Computed values

According to DFT-PBEsol, LiI (Fm-3m) has a n<sub>e</sub> − n<sub>o</sub> of 0.000.